Calculated properties

formula; symmetry; case; method; result; observed
B1 SiC; -; -; GFN1-xTB (tight binding); "Poisson's ratio ν_H in the Hill approximation 0.169; longitudinal wave velocity of the polycrystalline aggregate 11.90 km/s; transverse wave speed c_T in a polycrystalline solid 7.508 km/s; elastic Debye temperature θ_D 1172 K"; SiC (phase not stated): Poisson's ratio = 0.17 (single crystal), longitudinal speed of sound = 13.06 km/s (approximate), transverse speed of sound = 7.27 km/s, Debye temperature = 1200 K (298 K)
cubic TiSiO₄; F4̄3m; -; PBE+U; "Poisson's ratio ν_H in the Hill approximation 0.392; longitudinal wave velocity of the polycrystalline aggregate 8.890 km/s; transverse wave speed c_T in a polycrystalline solid 3.747 km/s; elastic Debye temperature θ_D 457.1 K"; -
half-Heusler YPdSb; -; -; DFT (PBEsol); "Poisson's ratio ν_H in the Hill approximation 0.289; longitudinal wave velocity of the polycrystalline aggregate 4.643 km/s; transverse wave speed c_T in a polycrystalline solid 2.530 km/s; elastic Debye temperature θ_D 295.5 K"; -
cubic InAlO₃; Pm3̄m; on the lattice of YAlO3; DFT (PBE); "Poisson's ratio ν_H in the Hill approximation 0.302; longitudinal wave velocity of the polycrystalline aggregate 6.845 km/s; transverse wave speed c_T in a polycrystalline solid 3.642 km/s; elastic Debye temperature θ_D 558.0 K"; -
zinc-blende AlP; F4̄3m; -; r2SCAN meta-GGA; "Poisson's ratio ν_H in the Hill approximation 0.259; estimated Vickers hardness (empirical correlation) 7.870 GPa; longitudinal wave velocity of the polycrystalline aggregate 8.265 km/s; transverse wave speed c_T in a polycrystalline solid 4.711 km/s; elastic Debye temperature θ_D 569.6 K"; Knoop hardness = 500 kgf/mm² (zincblende, 300 K), Debye temperature = 687 K (300 K)
GaAs; -; -; DFT (PBE); "Poisson's ratio ν_H in the Hill approximation 0.229; estimated Vickers hardness (empirical correlation) 6.118 GPa; longitudinal wave velocity of the polycrystalline aggregate 4.770 km/s; transverse wave speed c_T in a polycrystalline solid 2.829 km/s; elastic Debye temperature θ_D 324.6 K"; Poisson's ratio = 0.24, Knoop hardness = 750 kgf/mm² (50 g load), longitudinal speed of sound = 5150 m/s, transverse speed of sound = 3.35 km/s (300 K), Debye temperature = 344 K (0 K)
cubic Cd₃HgS₄; P4̄3m; -; DFT-LDA; "Poisson's ratio ν_H in the Hill approximation 0.374; longitudinal wave velocity of the polycrystalline aggregate 3.953 km/s; transverse wave speed c_T in a polycrystalline solid 1.773 km/s; elastic Debye temperature θ_D 205.1 K"; -
cubic MoO₃; Pm3̄m; on the lattice of OsO3; r2SCAN meta-GGA; "Poisson's ratio ν_H in the Hill approximation 0.300; longitudinal wave velocity of the polycrystalline aggregate 10.00 km/s; transverse wave speed c_T in a polycrystalline solid 5.341 km/s; elastic Debye temperature θ_D 756.1 K"; unstrained MoO3 (Pnma): Debye temperature = 340 K (calorimetric, specific heat)
cubic BaSrHf₂O₆; Fm3̄m; -; DFT (PBEsol); "Poisson's ratio ν_H in the Hill approximation 0.245; longitudinal wave velocity of the polycrystalline aggregate 6.319 km/s; transverse wave speed c_T in a polycrystalline solid 3.673 km/s; elastic Debye temperature θ_D 502.8 K"; -
cubic BaSe; Fm3̄m; on the lattice of BaTe; DFT-LDA; "Poisson's ratio ν_H in the Hill approximation 0.168; longitudinal wave velocity of the polycrystalline aggregate 3.162 km/s; transverse wave speed c_T in a polycrystalline solid 1.997 km/s; elastic Debye temperature θ_D 190.4 K"; -
cubic perovskite CsCaCl₃; Pm3̄m; -; SCAN; "Poisson's ratio ν_H in the Hill approximation 0.261; longitudinal wave velocity of the polycrystalline aggregate 4.166 km/s; transverse wave speed c_T in a polycrystalline solid 2.368 km/s; elastic Debye temperature θ_D 248.9 K"; -
rock-salt BaTe; Fm3̄m; -; DFT-LDA; "Poisson's ratio ν_H in the Hill approximation 0.271; longitudinal wave velocity of the polycrystalline aggregate 3.357 km/s; transverse wave speed c_T in a polycrystalline solid 1.882 km/s; elastic Debye temperature θ_D 181.4 K"; -